Task: estimate the DFT (PBE) result for zinc at the gold position in W<sub>2</sub>AuAl<sub>5</sub> (#123) (1 of 4 replaced).
Answer: D(E) averaged from about 0.4 eV below to about 0.4 eV above E<sub>F</sub> 0.261 states/eV per atom

Q: What does r2SCAN meta-GGA give for the (100) facet of ordered Hf<sub>0.5</sub>Zr<sub>0.5</sub>O<sub>2</sub> (#4) (t<sub>film</sub> = 10.2 Å)?
A: The calculated band gap is 4.04 eV.